Q: What does HSE06 give for RbCaSb (rubidium calcium antimonide) (space group P4/nmm, #129)?
A: The calculated band gap is 2.1 eV.